We ran HSE06 on CaF6Hg2 in P-31m and found that its theoretical band gap is 3.94 eV. We ran r2SCAN on YInTiO5 in C2/m and found that its theoretical band gap is 3.47 eV. We ran r2SCAN on O3ScSi in P21/c and found that its theoretical band gap is 4.25 eV. When BeHgSe2 in C2/c is calculated with r2SCAN+rVV10, the theoretical band gap is 1.38 eV. When Cd4SiAs2Te3 in C2 is calculated with HSE06 with spin-orbit coupling, the theoretical band gap is 1.11 eV. We ran HSE06 on Co2MnO5(OH) in Cm and found that its theoretical band gap is 0.69 eV. When CaSiSr in Pnma is calculated with HSE06, the theoretical band gap is 0.86 eV. We ran r2SCAN+rVV10 on MgSb2SiTe6 in P-3 and found that its theoretical band gap is 0.53 eV. When CY5 in I4/m is calculated with r2SCAN, the theoretical band gap is 0.00 eV. We ran r2SCAN+rVV10 on NiAs-type TeV and found that its theoretical band gap is 0.52 eV. We ran HSE06 on K4O5Pb in P-1 and found that its theoretical band gap is 2.38 eV. We ran HSE06 on half-Heusler NiSiZr and found that its theoretical band gap is 0.99 eV. When AlMoNd2O6 in P21/c is calculated with HSE06 (remark: 4f levels left out), the theoretical band gap is 3.16 eV. When TlSe-type InSe2Tl is calculated with G0W0 with spin-orbit coupling, the theoretical band gap is 1.32 eV. When InSe2Tl (I4/mcm) is measured, the band gap is 1.22 eV (single crystal, 300 K, indirect). When Pt5Ti3 in Ibam is calculated with r2SCAN, the theoretical band gap is 0.00 eV. We ran HSE06 on NaZnAs in P4/nmm and found that its theoretical band gap is 1.22 eV.